Simulation summary

We ran rev-vdW-DF2 on CH$_{3}$C(CH$_{2}$)N adsorbate on Al/Cu-terminated η2-CuAl(001) slab (axes b < c < a) (remark: this method missed its lab check) and found that its energy of formation from CH$_{4}$(g), NH$_{3}$(g) and H$_{2}$(g) is 1.75 eV.